First-principles data

Crystal & Case & Theory & Remark & Result \\
\hline
Si0.79Mg0.21O0.77N0.68 glass & - & r²SCAN with HSE06's shift & a learned potential made the glass & computed band gap energy by the Tauc method 4.977 eV; n at 633 nm 1.772 \\
Al2O3-GeO2-CaO-B2O3 glass (molar ratio 52.3:23.4:20.3:3.9) & - & r²SCAN with HSE06's shift & a learned potential made the glass & computed band gap energy by the Tauc method 5.011 eV; n at 633 nm 1.681 \\
a-InGaZnO (atomic ratio In:Ga:Zn:O = 14.3:14.3:14.3:57.1) & Sb incorporated on the In site, arithmetic mean over sites & hybrid DFT (HSE06) & this method missed its lab check; a learned potential made the glass & vertical defect level above Ev, charge state +1 to +2 0.97 eV; E_CBM − ε_vert(+1→+2) 1.72 eV; vertical defect level above Ev, charge state 0 to +1 0.55 eV; E_CBM − ε_vert(0→+1) 2.15 eV \\
amorphous Ge36Sb28Se36 & - & r²SCAN with HSE06's shift & a learned potential made the glass & n at 1550 nm 4.482 \\
amorphous Si86Y14 oxynitride with 72% N & - & r²SCAN+rVV10 & a learned potential made the glass & k_min(300 K) in the Cahill-Pohl model 1.4 W/m-K; κ_min (Cahill-Pohl, high-T limit) 1.9 W/m-K; P-wave velocity VP 8.34 km/s; transverse sound velocity 4.73 km/s \\
amorphous Nb2O5 & Hf on Nb's site & hybrid DFT (HSE06) & this method failed its lab check; a learned potential made the glass & site-to-site standard deviation of the ε(0/-1) transition level relative to the valence band maximum 0.27 eV \\
Al2O3-MgO-Ta2O5-SiO2 glass (molar ratio 26.1:42.3:14.8:16.9) & - & DFT (r2SCAN) & a learned potential made the glass & form. energy -3.010 eV atom⁻¹ \\
amorphous Ta76Ti14Si10 oxide & - & r²SCAN+rVV10 & a learned potential made the glass & high-frequency relative permittivity (ε∞) 4.21; static dielectric constant ε0 18.1 \\
N40O20Si40 glass & O self-interstitial (O(i)), avg. over sites & hybrid DFT (HSE06) & this method missed its lab check in oxides; a learned potential made the glass & vertical defect level above Ev, charge state -1 to -2 3.38 eV; E_CBM − ε_vert(-1→-2) 1.20 eV \\
HfO2-SrO glass (molar ratio 64:36) & - & r²SCAN+rVV10 & a learned potential made the glass; this method failed its lab check; its conductivities tend to be low & diffuson thermal conductivity (Allen-Feldman) at room temperature 0.695 W/m-K; 300 K thermal diffusivity 0.309 mm²/s \\
ZnO-MgO-GeO2 glass (molar ratio 74:15:11) & - & r²SCAN+rVV10 & a learned potential made the glass & ρ 5.03 g/cm^3 \\
amorphous Ge32S38Te18Se12 & - & r²SCAN+rVV10 & a learned potential made the glass; its conductivities tend to be high & k_min(300 K) in the Cahill-Pohl model 0.30 W/m-K; κ_min (Cahill-Pohl, high-T limit) 0.31 W/m-K; P-wave velocity VP 2.50 km/s; transverse sound velocity 1.41 km/s \\
Se85Te10Ge5 glass & - & r²SCAN+rVV10 & a learned potential made the glass & cv (harmonic, 100 K) 0.220 kJ/(kg K); cv (harmonic, 150 K) 0.255 kJ/(kg K); cv (harmonic, 200 K) 0.272 kJ/(kg K); cv (harmonic, 250 K) 0.280 kJ/(kg K); cv (harmonic, 300 K) 0.286 kJ/(kg K); cv (harmonic, 400 K) 0.291 kJ/(kg K) \\
amorphous Zr63Al22Cu15 & - & DFT (r2SCAN) & a learned potential made the glass & Kubo-Greenwood dc resistivity at room temperature 175 μΩ cm \\
amorphous Ge44Sb17Se39 & - & r²SCAN+rVV10 & a learned potential made the glass & ρ 5.07 g/cm^3 \\
In2O3-ZrO2-Ga2O3 glass (molar ratio 72.3:21.4:6.2) & - & r²SCAN with HSE06's shift & a learned potential made the glass & n at 633 nm 2.112 \\
Se33Ge25Sb24Te18 glass & - & r²SCAN+rVV10 & a learned potential made the glass & ρ 5.276 g/cm^3; Young's modulus (Y) 22.947 GPa; CN_avg 2.803; mean bond length 2.653 Å; energy of formation from the elements -0.069 eV atom⁻¹ \\
amorphous La2O3 & Na on La's site, mean over sites & hybrid DFT (HSE06) & this method missed its lab check; a learned potential made the glass & vertical defect level above Ev, charge state -1 to -2 2.67 eV; E_CBM − ε_vert(-1→-2) 2.08 eV \\
ZrO2-Ta2O5 glass (molar ratio 83:17) & - & r²SCAN+rVV10 & a learned potential made the glass; this method failed its lab check; its conductivities tend to be low & diffuson thermal conductivity (Allen-Feldman) at room temperature 0.910 W/m-K; 300 K thermal diffusivity 0.375 mm²/s \\
non-crystalline Fe79B14Co7 & - & DFT (r2SCAN) & a learned potential made the glass; some cells are partly ordered & ρ 7.52 g/cm^3 \\
Al2O3-TiO2 glass (molar ratio 43.9:56.1) & - & r²SCAN+rVV10 & a learned potential made the glass & cv (harmonic, 100 K) 0.222 kJ/(kg K); cv (harmonic, 150 K) 0.387 kJ/(kg K); cv (harmonic, 200 K) 0.529 kJ/(kg K); cv (harmonic, 250 K) 0.643 kJ/(kg K); cv (harmonic, 300 K) 0.730 kJ/(kg K); cv (harmonic, 400 K) 0.848 kJ/(kg K) \\
Ge46Se27Si17Te10 glass & - & r²SCAN+rVV10 & a learned potential made the glass; this method failed its lab check; its conductivities tend to be low & kAF (T = 100 K) 0.183 W/m-K; kAF (T = 150 K) 0.198 W/m-K; kAF (T = 200 K) 0.205 W/m-K; kAF (T = 250 K) 0.209 W/m-K; kAF (T = 400 K) 0.213 W/m-K; kAF (T = 500 K) 0.213 W/m-K \\
ZrO2-HfO2-TiO2 glass (27 mol% HfO2 and 19 mol% TiO2, balance ZrO2) & - & r²SCAN+rVV10 & a learned potential made the glass; this method failed its lab check; its conductivities tend to be low & kAF (T = 100 K) 0.443 W/m-K; kAF (T = 150 K) 0.640 W/m-K; kAF (T = 200 K) 0.786 W/m-K; kAF (T = 250 K) 0.891 W/m-K; kAF (T = 400 K) 1.06 W/m-K; kAF (T = 500 K) 1.11 W/m-K \\
amorphous Si49La46Ti5 oxide & - & DFT (r2SCAN) & a learned potential made the glass & computed band gap including tail states 3.882 eV \\